DFT results

Calculations on F_O-Cu_Zn in B4 ZnO (charge +1, spin 1/2, about Cs symmetry, nucleus: Zn with 4 O at 1.96 to 2.00 Å, 3.1 Å from the atom with the most spin, mean of 2 alike) with DD-PBE0 on HSE06 geometries (remark: the isotropic part lacks core polarization) yield an a_iso(⁶⁷Zn) of -1.77 MHz and a b(⁶⁷Zn) (hyperfine convention A∥ = a + 2b) of -0.22 MHz.